Simulation summary

| Compound | Space group | Case | Functional | Result |
|---|---|---|---|---|
| GaO6Sc3 | Ia-3 | - | r²SCAN | density ρ 4.37 g/cc; energy above the convex hull of competing phases 43 meV atom⁻¹; cohesive energy of the solid 6.55 eV/atom |
| Ag24CoO32Sb7 | P1 | - | r²SCAN | density ρ 7.63 g/cc; energy above the convex hull of competing phases 23 meV atom⁻¹; cohesive energy of the solid 3.58 eV/atom |
| N21Si10Zr40 | Amm2 | no spin | r²SCAN | density ρ 6.47 g/cc; cohesive energy of the solid 6.69 eV/atom; N(EF) 0.389 per eV per atom |
| AlBe3Ta2 | P6_3/mmc | - | r²SCAN | density ρ 9.21 g/cc; energy above the convex hull of competing phases -10 meV atom⁻¹; cohesive energy of the solid 5.47 eV/atom; N(EF) 0.53 per eV per atom |
| BaGd2NiO5 | Immm | - | r²SCAN | density ρ 7.75 g/cc; energy above the convex hull of competing phases -1 meV atom⁻¹; cohesive energy of the solid 6.20 eV/atom |
| B2Ir5Mg2Zn | P4/mbm | - | r²SCAN | density ρ 14.15 g/cc; energy above the convex hull of competing phases -56 meV atom⁻¹; cohesive energy of the solid 5.79 eV/atom; N(EF) 0.30 per eV per atom |
| I6NaRb2Y | Fm-3m | - | r2SCAN+rVV10 | density ρ 3.95 g/cc; energy above the convex hull of competing phases 48 meV atom⁻¹; cohesive energy of the solid 3.19 eV/atom |
| HoInTl | Cmmm | - | r²SCAN | density ρ 10.44 g/cc; energy above the convex hull of competing phases -2 meV atom⁻¹; N(EF) 0.44 per eV per atom |